Relaxed structures from a DFT study of these cases:
- an O vacancy with added 2 H near the interface of HfSiO4 on Si(001)
- an O vacancy near the interface of HfSiO4 on Si(001)

They can include metastable forms and reference structures, such as a clean host or a free molecule. Learned potentials proposed many of the starting structures, and made any amorphous part.

A periodic cell (H6Hf19O87Si123, charge +1, net moment 1 μB), relaxed in r2SCAN:
235
Lattice="10.8885 0 0 0 10.8885 0 -1.2979 0.0441 32.6726" pbc="T T T"
O 9.248 1.434 0.133
O 1.216 3.94 0.053
O 3.599 6.821 0.062
Si 0.262 5.225 0.448
Si 4.832 5.777 0.432
Si 5.638 10.251 0.449
Si 8.108 2.508 0.623
Si 7.443 8.653 0.614
Si 10.353 0.354 0.684
Si 2.291 2.886 0.735
Si 2.558 7.93 0.718
Si 9.338 4.185 1.723
Si 6.491 1.243 1.762
Si 6.464 6.875 1.784
Si 3.853 9.531 1.849
Si 3.854 4.15 1.895
Si 9.199 9.57 1.875
Si 1.053 1.415 2.033
Si 1.115 6.727 2.053
Si 5.201 2.687 3.146
Si 7.902 5.491 3.082
Si 10.569 8.173 3.216
Si 2.478 10.889 3.222
Si 7.867 0.026 3.273
Si 10.592 2.847 3.28
Si 5.138 8.151 3.273
Si 2.517 5.428 3.377
Si 6.578 4.086 4.49
Si 3.819 1.384 4.574
Si 9.24 1.423 4.592
Si 9.207 6.815 4.565
Si 1.095 9.524 4.56
Si 6.513 9.531 4.616
Si 1.094 4.099 4.679
Si 3.839 6.825 4.687
Si 10.629 0.031 5.908
Si 7.893 2.766 5.944
Si 5.233 5.426 5.933
Si 5.159 0.02 5.958
Si 2.457 2.708 5.979
Si 10.594 5.484 5.961
Si 2.441 8.196 5.974
Si 7.876 8.166 5.962
Si 1.088 1.35 7.332
Si 6.537 1.39 7.295
Si 3.841 4.092 7.293
Si 9.255 4.103 7.331
Si 1.08 6.836 7.314
Si 6.544 6.792 7.343
Si 3.802 9.551 7.34
Si 9.269 9.55 7.272
Si 7.903 0.013 8.634
Si 2.471 5.467 8.637
Si -0.272 2.726 8.686
Si 5.191 2.744 8.66
Si 7.907 5.447 8.714
Si -0.271 8.2 8.655
Si 5.166 8.167 8.689
Si 2.442 10.895 8.713
Si 3.843 1.391 10.014
Si 9.234 1.353 10.04
Si 1.123 4.113 10.001
Si 9.28 6.84 10.026
Si 6.565 9.537 10.017
Si 6.531 4.081 10.068
Si 3.8 6.805 10.063
Si 1.072 9.518 10.061
Si 5.208 0.027 11.358
Si 7.861 2.688 11.429
Si 2.51 2.78 11.352
Si -0.233 5.48 11.358
Si 5.183 5.452 11.433
Si 2.427 8.157 11.433
Si 7.92 8.176 11.396
Si -0.311 10.867 11.402
Si 1.121 1.392 12.602
Si 9.276 4.116 12.667
Si 3.854 9.556 12.688
Si 6.499 1.332 12.845
Si 3.844 4.09 12.82
Si 1.071 6.787 12.827
Si 6.571 6.832 12.777
Si 9.22 9.515 12.829
Si 2.485 0.081 13.949
Si -0.227 2.733 13.926
Si 7.884 5.36 14.066
Si 5.2 8.234 14.087
Si 5.165 2.715 14.239
Si 2.491 5.462 14.179
Si -0.286 8.168 14.195
Si 7.826 10.825 14.228
Si 9.324 1.399 15.279
Si 1.201 9.615 15.307
Si 1.097 4.006 15.396
Si 3.685 1.352 15.515
Si 3.911 6.857 15.47
Si 6.615 4.045 15.568
Si 6.466 9.452 15.697
Si 9.442 7.138 16.022
Si -0.085 0.18 16.585
Si -0.451 5.14 16.682
Si 5.616 5.83 16.701
Si 2.688 8.449 16.686
Si 8.318 2.872 16.772
Si 2.04 2.432 16.879
Si 7.255 7.533 16.948
Si 4.788 10.687 16.865
H 10.065 7.933 17.205
O 9.335 4.089 17.255
O 0.915 1.277 17.364
O 3.675 9.566 17.574
H 10.046 10.311 17.607
O 1.739 7.708 17.765
H 0.403 5.49 17.923
O 5.314 0.73 18.123
O 8.135 1.963 18.084
H 5.194 5.466 18.075
O 2.368 3.009 18.358
O 7.466 7.605 18.576
Hf 0.473 7.173 19.135
O 3.142 0.702 19.626
Si 4.771 1.057 19.602
O -0.318 0.473 19.805
O 3.97 7.735 19.801
O 9.898 8.565 19.759
Hf 8.812 1.712 19.935
O 9.728 5.889 19.86
Hf 1.495 2.13 19.963
O 1.31 9.227 19.985
O -0.147 3.289 20.087
Hf 3.283 9.528 20.084
O 5.071 2.518 20.187
O 4.228 5.087 20.2
O 1.792 6.295 20.23
O 7.464 0.403 20.314
O 8.288 3.625 20.409
Hf 8.198 7.323 20.381
Si -0.174 9.846 20.409
O 5.166 10.611 20.535
Si 9.668 4.409 20.64
Si 3.388 6.423 20.589
Si 4.202 3.673 20.988
O 2.67 3.201 21.088
O 7.591 9.025 21.317
Si 6.607 10.388 21.474
O 7.021 6.242 21.647
O 1.38 0.995 21.89
O -0.437 9.851 21.996
O 9.322 1.614 22.075
O 3.55 6.749 22.143
O 3.096 9.796 22.094
O 9.925 4.79 22.203
O 9.272 7.393 22.332
O 4.881 3.93 22.474
O 5.681 9.234 22.596
O 6.899 0.57 22.69
Si 2.64 0.368 22.755
O 3.845 1.382 22.898
Si 8.03 1.662 23.117
Si 9.653 6.059 23.184
Hf 7.324 8 23.212
Hf -0.186 0.358 23.293
O 7.362 3.116 23.336
Hf 6.561 5.017 23.32
Hf 4.125 8.166 23.381
O 5.694 6.939 23.893
O 8.244 5.923 24.03
O 2.077 7.995 24.031
O 1.829 0.069 24.132
O 0.042 6.18 24.139
Hf 4.556 2.716 24.204
O 8.92 0.994 24.338
O 7.808 9.161 24.651
Si 1.324 6.816 24.875
O -0.251 9.988 24.92
O 5.65 1.33 25.009
O 5.628 4.382 25.144
O 2.432 5.665 25.189
O 3.952 9.247 25.173
O 2.992 3.122 25.32
Hf 1.736 9.425 25.744
Hf 8.863 10.322 25.8
Si 2.514 4.399 26.204
O 0.938 7.669 26.195
Si 5.901 1.111 26.571
Si 4.513 9.291 26.702
O 7.437 0.683 26.895
O -1.068 1.172 26.937
O 1.056 4.294 26.925
O 5.639 8.182 27.055
O 5.046 10.753 27.082
Hf 5.708 4.437 27.222
O 1.167 10.62 27.212
O 5.628 2.51 27.294
O 3.583 4.621 27.429
O 8.977 9.162 27.391
O 3.138 9.111 27.519
O 7.622 4.733 27.728
Si 0.193 0.785 27.819
O 1.129 2.021 28.378
O 5.175 6.157 28.632
Si 5.791 7.663 28.615
Hf 8.391 1.104 28.67
Hf 0.594 4.104 28.776
O 9.563 3.215 28.87
Si 8.469 8.89 28.896
O 3.539 0.853 29.049
Si 8.645 4.61 28.98
O 7.377 7.68 28.984
O -0.924 5.618 29.051
O -0.605 0.32 29.184
O 7.829 10.269 29.442
O 5.255 3.825 29.526
Si 2.309 1.702 29.562
O 1.618 5.723 29.631
O 4.9 8.584 29.576
Hf 3.672 5.055 29.701
Hf 3.342 9.795 29.685
O 7.163 2.082 29.775
O -1.091 8.515 29.814
O 2.405 3.315 29.878
O 1.613 8.779 29.924
O 7.723 4.559 30.321
Si 6.545 3.41 30.424
Hf 0.18 7.025 30.397
O 1.578 0.666 30.587
Hf 0.187 10.105 30.735
O 3.98 5.387 31.584
O 3.851 10.274 31.57
O -0.943 6.101 31.715
H 6.567 8.297 31.916
O 6.111 3.198 31.956
O -1.046 10.798 32.038
O 0.404 8.432 32.056
H 1.7 2.227 32.317

A periodic cell (H6Hf19O87Si123), relaxed in r2SCAN:
235
Lattice="10.8885 0 0 0 10.8885 0 -1.2979 0.0441 32.6726" pbc="T T T"
O 1.172 3.918 0.037
O 9.217 1.405 0.118
O 3.562 6.794 0.055
Si 0.229 5.212 0.433
Si 4.802 5.758 0.429
Si 5.61 10.23 0.439
Si 8.082 2.482 0.614
Si 7.404 8.623 0.604
Si 10.327 0.328 0.665
Si 2.246 2.863 0.721
Si 2.531 7.911 0.716
Si 6.458 1.219 1.748
Si 9.304 4.163 1.711
Si 6.424 6.853 1.785
Si 3.823 9.51 1.841
Si 3.815 4.122 1.876
Si 9.165 9.543 1.851
Si 1.013 1.392 2.025
Si 1.079 6.706 2.041
Si 5.156 2.656 3.128
Si 7.857 5.459 3.071
Si 10.522 8.143 3.197
Si 2.433 10.859 3.21
Si 10.548 2.821 3.269
Si 5.095 8.125 3.269
Si 7.829 10.882 3.254
Si 2.475 5.395 3.359
Si 6.527 4.054 4.474
Si 9.159 6.788 4.547
Si 1.042 9.492 4.541
Si 3.773 1.354 4.557
Si 9.192 1.392 4.576
Si 6.471 9.505 4.603
Si 1.049 4.072 4.664
Si 3.789 6.791 4.671
Si 7.837 2.73 5.925
Si 5.179 5.39 5.918
Si 10.542 5.455 5.94
Si 7.826 8.133 5.947
Si 5.108 10.877 5.941
Si 10.574 10.883 5.891
Si 2.406 2.674 5.962
Si 2.379 8.153 5.951
Si 1.033 1.314 7.31
Si 6.481 1.357 7.281
Si 3.785 4.056 7.279
Si 9.199 4.073 7.301
Si 1.019 6.8 7.303
Si 6.488 6.758 7.322
Si 3.739 9.509 7.303
Si 9.213 9.517 7.261
Si 5.131 2.706 8.649
Si 2.405 5.423 8.622
Si -0.335 8.163 8.646
Si 7.841 10.864 8.621
Si -0.335 2.694 8.653
Si 7.849 5.407 8.687
Si 5.093 8.127 8.654
Si 2.382 10.845 8.678
Si 3.779 1.33 9.982
Si 9.171 1.333 10.011
Si 6.474 4.048 10.047
Si 1.056 4.06 9.985
Si 3.735 6.764 10.034
Si 9.208 6.799 10.009
Si 1.013 9.484 10.043
Si 6.475 9.5 9.985
Si 2.437 2.693 11.319
Si -0.304 5.431 11.335
Si 7.799 2.653 11.412
Si 5.113 5.416 11.403
Si 2.37 8.115 11.409
Si 7.807 8.128 11.354
Si -0.373 10.851 11.367
Si 5.134 10.873 11.352
Si 1.063 1.33 12.622
Si 3.792 3.993 12.745
Si 9.2 4.072 12.652
Si 3.784 9.508 12.691
Si 9.106 9.509 12.726
Si 6.43 1.297 12.831
Si 1.01 6.743 12.785
Si 6.47 6.791 12.768
Si -0.284 2.706 13.919
Si 2.414 10.884 13.993
Si 2.453 5.352 14.082
Si 7.834 5.36 14.07
Si -0.446 8.14 14.054
Si 5.134 8.221 14.121
Si 5.092 2.663 14.238
Si 7.757 10.791 14.204
Si 9.25 1.375 15.257
Si 1.015 9.521 15.257
Si 1.042 3.988 15.385
Si 3.857 6.733 15.394
Si 3.634 1.285 15.545
Si 9.061 6.821 15.47
Si 6.547 4.014 15.565
Si 6.407 9.472 15.739
H 0.99 6.699 15.921
Si 2.002 7.736 16.356
Si -0.185 0.127 16.56
Si -0.526 5.234 16.569
Si 5.571 5.822 16.704
Si 8.304 2.896 16.759
Si 1.966 2.385 16.85
Si 7.253 7.522 16.895
Si 4.819 10.768 17.017
O 9.306 4.142 17.191
O 0.863 1.204 17.273
H 9.956 10.28 17.61
H 0.182 5.789 17.823
O 3.92 9.752 17.94
O 1.77 7.743 17.969
O 5.372 1.011 18.118
O 8.212 2.002 18.091
H 5.133 5.473 18.077
O 2.28 2.973 18.329
O 7.597 7.544 18.507
Hf 0.576 7.185 19.384
Si 4.825 1.141 19.63
O 3.197 0.819 19.743
O -0.24 0.5 19.815
O 9.944 8.595 19.778
Hf 8.887 1.751 19.934
O 9.803 5.91 19.937
Hf 3.365 9.544 19.862
Hf 1.558 2.173 20.034
O -0.11 3.315 20.139
O 4.08 7.754 20.063
O 1.357 9.221 20.089
O 7.571 0.419 20.309
O 5.158 2.567 20.288
O 4.331 5.125 20.279
O 8.324 3.656 20.425
O 1.893 6.278 20.427
Hf 8.234 7.342 20.363
Si -0.124 9.879 20.436
O 5.249 10.65 20.482
Si 9.702 4.423 20.696
Si 3.49 6.423 20.775
O 2.723 3.283 21.122
Si 4.271 3.708 21.054
O 7.624 9.039 21.272
Si 6.662 10.429 21.447
O 7.067 6.269 21.659
O 1.416 1.032 21.922
O -0.438 9.904 22.018
O 9.38 1.678 22.094
O 3.189 9.834 22.078
O 9.949 4.794 22.261
O 3.631 6.635 22.347
O 9.32 7.412 22.325
O 4.924 3.966 22.547
O 5.761 9.304 22.594
Si 2.7 0.366 22.737
O 6.951 0.633 22.658
O 3.863 1.433 22.928
Si 8.071 1.723 23.117
Si 9.682 6.091 23.205
Hf 7.366 8.054 23.195
Hf -0.141 0.413 23.299
Hf 4.148 8.267 23.328
O 7.403 3.173 23.365
Hf 6.585 5.09 23.356
O 5.761 7.023 23.901
O 2.103 8.044 24.03
O 1.882 0.075 24.125
O 8.282 5.973 24.058
O 0.08 6.221 24.148
Hf 4.589 2.739 24.229
O 8.95 1.039 24.345
O 7.862 9.204 24.646
Si 1.363 6.859 24.876
O -0.209 10.045 24.943
O 5.693 1.341 25.013
O 5.655 4.429 25.184
O 2.454 5.7 25.217
O 4.001 9.261 25.166
O 3.017 3.151 25.345
Hf 1.765 9.467 25.728
Hf 8.893 10.369 25.792
Si 2.529 4.429 26.217
O 0.971 7.712 26.195
Si 5.926 1.13 26.576
Si 4.553 9.298 26.693
O 7.467 0.727 26.91
O -1.034 1.204 26.95
O 1.069 4.31 26.937
O 5.668 8.182 27.06
O 5.093 10.755 27.087
Hf 5.719 4.453 27.233
O 1.212 10.638 27.235
O 5.616 2.524 27.295
O 8.989 9.205 27.392
O 3.59 4.648 27.454
O 3.178 9.127 27.515
O 7.637 4.73 27.747
Si 0.222 0.797 27.826
O 1.15 2.037 28.391
Si 5.813 7.676 28.621
Hf 8.419 1.119 28.678
O 5.199 6.17 28.654
Hf 0.607 4.11 28.784
O 9.577 3.217 28.898
Si 8.486 8.913 28.892
Si 8.654 4.609 28.999
O 7.399 7.699 28.989
O 3.56 0.867 29.057
O -0.918 5.622 29.059
O -0.58 0.325 29.187
O 5.258 3.832 29.533
O 7.85 10.286 29.458
Si 2.329 1.713 29.572
O 1.624 5.731 29.64
O 4.921 8.6 29.58
Hf 3.682 5.067 29.698
Hf 3.351 9.798 29.659
O 7.169 2.089 29.769
O -1.073 8.524 29.805
O 2.419 3.325 29.895
O 1.624 8.78 29.923
O 7.727 4.558 30.341
Si 6.546 3.41 30.425
Hf 0.178 7.026 30.398
O 1.594 0.672 30.588
Hf 0.205 10.108 30.733
O 3.978 5.388 31.588
O 3.838 10.262 31.559
O -0.957 6.099 31.709
H 6.521 8.257 31.906
O 6.094 3.183 31.95
O -1.051 10.79 32.025
O 0.393 8.428 32.051
H 1.646 2.199 32.303

A periodic cell (H6Hf19O87Si123), relaxed in r2SCAN:
235
Lattice="10.8885 0 0 0 10.8885 0 -1.2979 0.0441 32.6726" pbc="T T T"
O 3.586 6.82 0.05
O 9.243 1.437 0.133
O 1.202 3.945 0.057
Si 0.25 5.234 0.447
Si 4.822 5.78 0.424
Si 5.628 10.257 0.448
Si 8.102 2.51 0.622
Si 7.432 8.662 0.619
Si 10.349 0.356 0.68
Si 2.278 2.894 0.74
Si 2.551 7.931 0.719
Si 9.322 4.196 1.72
Si 6.477 1.254 1.759
Si 6.446 6.885 1.783
Si 3.839 9.54 1.846
Si 3.84 4.162 1.896
Si 9.188 9.582 1.877
Si 1.038 1.425 2.035
Si 1.1 6.737 2.052
Si 5.186 2.699 3.145
Si 7.883 5.502 3.079
Si 2.462 0.009 3.221
Si 10.554 8.185 3.216
Si 7.851 0.04 3.273
Si 10.574 2.86 3.279
Si 5.121 8.162 3.273
Si 2.5 5.44 3.378
Si 6.556 4.103 4.49
Si 3.798 1.399 4.57
Si 9.217 1.443 4.594
Si 9.183 6.831 4.558
Si 1.073 9.541 4.561
Si 6.492 9.548 4.615
Si 1.071 4.117 4.68
Si 3.815 6.843 4.689
Si 10.605 0.05 5.909
Si 7.869 2.787 5.947
Si 5.209 5.445 5.934
Si 5.135 0.038 5.956
Si 2.434 2.724 5.976
Si 10.566 5.506 5.958
Si 2.416 8.214 5.976
Si 7.854 8.183 5.959
Si 1.061 1.374 7.333
Si 6.506 1.412 7.293
Si 3.811 4.113 7.291
Si 9.226 4.133 7.333
Si 6.518 6.816 7.342
Si 1.043 6.862 7.313
Si 3.773 9.575 7.341
Si 9.24 9.572 7.272
Si 7.871 0.035 8.63
Si 2.43 5.487 8.627
Si 2.414 0.034 8.716
Si -0.301 2.756 8.683
Si 5.16 2.768 8.661
Si 7.876 5.476 8.72
Si -0.301 8.232 8.662
Si 5.137 8.191 8.686
Si 3.809 1.422 10.022
Si 9.196 1.386 10.026
Si 1.091 4.139 10.008
Si 3.753 6.829 10.041
Si 9.245 6.877 10.033
Si 6.527 9.568 10.018
Si 6.493 4.107 10.068
Si 1.038 9.559 10.071
Si -0.347 0.039 11.404
Si 5.173 0.06 11.367
Si 7.834 2.715 11.423
Si 2.476 2.807 11.368
Si -0.269 5.51 11.36
Si 5.117 5.478 11.411
Si 2.399 8.183 11.424
Si 7.878 8.216 11.403
Si 1.072 1.448 12.636
Si 9.234 4.137 12.657
Si 6.498 6.846 12.733
Si 3.813 9.586 12.691
Si 3.801 4.122 12.837
Si 1.042 6.826 12.819
Si 9.186 9.582 12.821
Si 6.466 1.37 12.851
Si 2.416 0.083 13.959
Si -0.239 2.835 13.974
Si 7.84 5.414 14.031
Si 5.178 8.267 14.077
Si 2.436 5.488 14.197
Si -0.362 8.185 14.164
Si 5.129 2.741 14.259
Si 7.807 10.895 14.251
Si 9.299 1.501 15.309
Si 1.118 9.618 15.331
Si 9.093 6.788 15.444
Si 3.874 6.897 15.45
Si 3.624 1.366 15.515
Si 1.011 4.143 15.511
Si 6.586 4.092 15.573
Si 6.449 9.483 15.699
Si -0.139 0.227 16.593
Si 5.588 5.896 16.684
Si 2.636 8.457 16.688
Si 8.342 3.016 16.826
Si 1.994 2.477 16.884
Si -0.513 5.405 16.855
Si 7.298 7.545 16.878
Si 4.749 10.693 16.852
O 0.876 1.308 17.381
O 9.295 4.262 17.363
O 3.642 9.566 17.578
H 9.976 10.342 17.596
H 10.098 6.806 17.729
O 1.703 7.699 17.768
O 5.312 0.716 18.111
O 8.181 2.046 18.106
H 0.586 5.306 18.084
H 5.171 5.536 18.06
O 2.393 2.979 18.376
O 7.578 7.548 18.508
Hf 0.511 7.005 19.145
Si 4.796 1.011 19.605
O 3.171 0.661 19.65
O -0.287 0.4 19.81
O 4.008 7.676 19.8
O 9.951 8.481 19.759
Hf 8.855 1.662 19.931
Hf 1.531 2.086 19.967
O 9.749 5.79 19.979
O 1.364 9.19 20.026
O -0.136 3.203 20.147
Hf 3.313 9.469 20.064
O 5.12 2.458 20.209
O 4.329 5.036 20.218
O 7.514 0.339 20.288
O 1.877 6.15 20.266
Hf 8.261 7.264 20.334
Si -0.135 9.768 20.407
O 8.304 3.54 20.506
O 5.21 10.554 20.514
Si 3.446 6.354 20.594
Si 9.686 4.318 20.733
Si 4.251 3.621 20.991
O 2.718 3.153 21.089
O 7.63 8.96 21.291
Si 6.652 10.331 21.446
O 7.067 6.19 21.65
O 1.408 0.95 21.902
O -0.413 9.79 21.998
O 9.356 1.551 22.087
O 3.625 6.706 22.148
O 3.148 9.753 22.096
O 9.958 4.692 22.297
O 9.309 7.328 22.341
O 4.916 3.878 22.487
O 5.728 9.184 22.584
O 6.93 0.52 22.664
Si 2.673 0.315 22.753
O 3.869 1.338 22.916
Si 8.053 1.611 23.114
Si 9.682 6.007 23.215
Hf 7.366 7.944 23.184
Hf -0.16 0.305 23.278
Hf 6.598 4.98 23.303
O 7.381 3.06 23.357
Hf 4.168 8.13 23.372
O 5.737 6.897 23.893
O 2.113 7.957 24.034
O 8.268 5.879 24.053
O 1.86 10.902 24.131
Hf 4.592 2.675 24.201
O 0.066 6.153 24.175
O 8.935 0.937 24.34
O 7.85 9.101 24.64
Si 1.362 6.784 24.884
O -0.219 9.944 24.93
O 5.683 1.285 25.011
O 5.653 4.348 25.153
O 2.47 5.629 25.191
O 3.983 9.215 25.181
O 3.026 3.082 25.327
Hf 1.762 9.398 25.736
Hf 8.885 10.271 25.786
Si 2.545 4.362 26.201
O 0.989 7.635 26.21
Si 5.93 1.077 26.572
Si 4.538 9.268 26.707
O 7.462 0.636 26.896
O -1.046 1.147 26.932
O 1.084 4.265 26.922
O 5.671 8.168 27.071
O 5.062 10.733 27.097
Hf 5.732 4.408 27.208
O 1.203 10.601 27.212
O 5.673 2.479 27.298
O 3.608 4.587 27.433
O 8.996 9.125 27.394
O 3.169 9.083 27.534
O 7.644 4.718 27.726
Si 0.217 0.76 27.81
O 1.143 2 28.381
O 5.193 6.136 28.634
Si 5.811 7.64 28.626
Hf 8.415 1.08 28.659
Hf 0.613 4.086 28.77
O 9.583 3.198 28.865
Si 8.487 8.867 28.898
Si 8.664 4.592 28.977
O 7.395 7.657 29.003
O 3.544 0.831 29.06
O -0.904 5.601 29.052
O -0.585 0.292 29.175
O 7.85 10.248 29.442
O 5.271 3.8 29.526
Si 2.316 1.684 29.571
O 1.636 5.708 29.627
O 4.918 8.556 29.594
Hf 3.692 5.034 29.693
Hf 3.358 9.767 29.677
O 7.19 2.06 29.775
O -1.073 8.498 29.817
O 2.418 3.298 29.88
O 1.624 8.767 29.931
O 7.741 4.537 30.319
Si 6.564 3.387 30.417
Hf 0.198 7.013 30.397
O 1.576 0.667 30.605
Hf 0.195 10.098 30.742
O 3.979 5.384 31.581
O 3.853 10.263 31.566
O -0.942 6.104 31.712
O 6.115 3.188 31.947
H 6.557 8.309 31.92
O -1.049 10.799 32.034
O 0.399 8.431 32.058
H 1.686 2.236 32.321

A periodic cell (H6Hf19O87Si123, charge +2), relaxed in r2SCAN:
235
Lattice="10.8885 0 0 0 10.8885 0 -1.2979 0.0441 32.6726" pbc="T T T"
O 1.209 3.958 0.045
O 3.588 6.831 0.048
O 9.237 1.451 0.122
Si 4.82 5.79 0.44
Si 0.249 5.237 0.452
Si 5.635 10.268 0.462
Si 8.094 2.519 0.618
Si 7.436 8.67 0.616
Si 10.342 0.372 0.677
Si 2.281 2.903 0.731
Si 2.553 7.94 0.722
Si 9.323 4.2 1.717
Si 6.482 1.261 1.767
Si 6.454 6.893 1.784
Si 3.843 9.547 1.85
Si 3.841 4.165 1.897
Si 9.192 9.589 1.873
Si 1.042 1.433 2.027
Si 1.105 6.741 2.054
Si 5.192 2.707 3.147
Si 7.892 5.51 3.078
Si 2.467 0.019 3.217
Si 10.562 8.194 3.212
Si 7.861 0.045 3.273
Si 10.58 2.866 3.273
Si 5.13 8.169 3.273
Si 2.507 5.446 3.379
Si 6.568 4.108 4.487
Si 3.808 1.404 4.569
Si 9.231 1.446 4.59
Si 9.196 6.838 4.556
Si 1.085 9.546 4.556
Si 6.504 9.552 4.613
Si 1.08 4.119 4.675
Si 3.828 6.846 4.686
Si 10.621 0.054 5.904
Si 7.884 2.791 5.941
Si 5.224 5.449 5.931
Si 5.149 0.043 5.951
Si 2.446 2.73 5.973
Si 10.582 5.51 5.953
Si 2.431 8.22 5.97
Si 7.869 8.189 5.956
Si 1.079 1.375 7.327
Si 6.526 1.413 7.287
Si 3.83 4.115 7.286
Si 9.243 4.135 7.324
Si 6.536 6.818 7.337
Si 1.067 6.861 7.307
Si 3.792 9.576 7.333
Si 9.26 9.575 7.267
Si 7.894 0.04 8.626
Si 2.46 5.493 8.626
Si -0.28 8.227 8.649
Si 2.436 0.035 8.706
Si -0.281 2.759 8.673
Si 5.181 2.769 8.652
Si 7.896 5.477 8.712
Si 5.16 8.195 8.679
Si 3.835 1.419 10.011
Si 9.219 1.393 10.021
Si 1.114 4.141 9.993
Si 3.792 6.83 10.044
Si 9.268 6.875 10.024
Si 6.553 9.568 10.011
Si 6.517 4.106 10.059
Si 1.065 9.548 10.052
Si 2.502 2.81 11.346
Si -0.244 5.51 11.348
Si -0.32 0.026 11.376
Si 5.203 0.059 11.358
Si 7.854 2.721 11.42
Si 5.164 5.48 11.419
Si 2.432 8.187 11.415
Si 7.905 8.213 11.395
Si 1.115 1.42 12.594
Si 9.262 4.143 12.653
Si 3.852 9.581 12.684
Si 6.492 1.367 12.844
Si 3.831 4.118 12.818
Si 1.071 6.825 12.801
Si 6.551 6.845 12.755
Si 9.213 9.584 12.803
Si 2.466 0.094 13.942
Si -0.229 2.771 13.913
Si 7.907 5.42 14.079
Si -0.303 8.213 14.139
Si 5.206 8.259 14.081
Si 5.151 2.742 14.244
Si 2.472 5.495 14.173
Si 7.833 10.887 14.24
Si 9.332 1.477 15.307
Si 1.167 9.641 15.312
Si 1.088 4.027 15.41
Si 3.664 1.365 15.518
Si 3.901 6.885 15.458
Si 9.136 6.897 15.489
Si 6.596 4.086 15.568
Si 6.477 9.489 15.695
Si -0.531 5.234 16.536
Si -0.101 0.212 16.6
Si 5.611 5.883 16.699
Si 2.688 8.486 16.659
Si 8.312 2.963 16.801
Si 2.027 2.441 16.897
Si 7.298 7.553 16.892
Si 4.789 10.697 16.854
O 9.281 4.259 17.346
O 0.905 1.285 17.428
O 3.68 9.568 17.58
H 10.011 10.302 17.584
H 0.265 5.748 17.771
O 1.726 7.756 17.764
O 5.337 0.716 18.127
O 8.18 2.028 18.107
H 5.217 5.537 18.087
O 2.385 3.007 18.378
O 7.609 7.521 18.52
H 9.321 5.23 18.87
Hf 0.606 7.157 19.172
O 3.159 0.654 19.619
Si 4.79 1.017 19.602
O 9.633 5.617 19.738
O -0.333 0.335 19.799
O 3.997 7.684 19.812
O 9.944 8.424 19.776
Hf 8.82 1.57 19.922
Hf 1.54 2.059 19.952
O 1.334 9.131 20.035
O -0.157 3.15 20.127
Hf 3.317 9.483 20.092
O 5.096 2.461 20.215
O 4.285 5.029 20.228
O 1.854 6.204 20.246
O 7.452 0.302 20.287
Hf 8.141 7.308 20.399
Si -0.166 9.738 20.442
O 8.256 3.473 20.499
O 5.165 10.564 20.54
Si 3.457 6.365 20.618
Si 9.649 4.178 20.762
Si 4.228 3.613 21.013
O 2.689 3.15 21.085
O 7.583 8.978 21.313
Si 6.592 10.345 21.495
O 7.003 6.198 21.635
O 1.389 0.917 21.869
O -0.443 9.759 22.02
O 9.341 1.543 22.058
O 3.121 9.75 22.099
O 9.983 4.756 22.212
O 3.589 6.705 22.165
O 9.291 7.305 22.252
O 4.894 3.871 22.503
O 5.7 9.209 22.611
O 6.906 0.564 22.668
Si 2.648 0.322 22.758
O 3.84 1.35 22.903
Si 8.055 1.631 23.112
Si 9.667 6.032 23.187
Hf 7.331 7.954 23.235
Hf -0.175 0.289 23.307
O 7.436 3.106 23.338
Hf 6.551 4.956 23.363
Hf 4.134 8.141 23.407
O 5.712 6.915 23.915
O 8.255 5.909 24.013
O 2.099 7.965 24.038
O 0.05 6.181 24.13
O 1.833 10.914 24.131
Hf 4.519 2.676 24.245
O 8.939 0.956 24.328
O 7.847 9.136 24.627
Si 1.34 6.792 24.884
O -0.245 9.949 24.934
O 5.646 1.297 25.007
O 5.621 4.34 25.138
O 2.43 5.623 25.176
O 3.976 9.23 25.175
O 2.956 3.081 25.351
Hf 1.755 9.397 25.776
Hf 8.874 10.302 25.825
Si 2.495 4.377 26.222
O 0.952 7.638 26.203
Si 5.904 1.087 26.575
Si 4.523 9.269 26.713
O 7.443 0.672 26.891
O -1.064 1.147 26.927
O 1.037 4.298 26.935
O 5.647 8.158 27.06
O 5.056 10.729 27.094
O 1.171 10.614 27.209
O 5.612 2.489 27.28
Hf 5.695 4.417 27.266
O 3.574 4.613 27.429
O 8.968 9.127 27.391
O 3.133 9.091 27.504
O 7.613 4.721 27.734
Si 0.197 0.779 27.821
O 1.128 2.019 28.374
O 5.163 6.151 28.646
Si 5.79 7.652 28.628
Hf 8.393 1.101 28.677
Hf 0.584 4.1 28.791
O 9.554 3.201 28.87
Si 8.467 8.874 28.907
O 3.537 0.85 29.04
Si 8.641 4.6 28.987
O 7.374 7.666 29
O -0.929 5.606 29.057
O -0.604 0.314 29.181
O 7.828 10.261 29.432
O 5.253 3.822 29.502
Si 2.31 1.699 29.561
O 1.614 5.72 29.639
O 4.897 8.589 29.569
Hf 3.656 5.056 29.721
Hf 3.344 9.803 29.711
O 7.146 2.073 29.762
O -1.088 8.513 29.816
O 2.403 3.312 29.88
O 1.618 8.783 29.931
O 7.715 4.546 30.324
Si 6.534 3.401 30.42
Hf 0.18 7.029 30.416
O 1.581 0.665 30.585
Hf 0.185 10.108 30.746
O 3.975 5.387 31.592
O 3.854 10.287 31.576
O -0.958 6.114 31.717
O 6.086 3.193 31.946
H 6.555 8.319 31.914
O -1.058 10.816 32.027
O 0.394 8.442 32.06
H 1.691 2.246 32.312
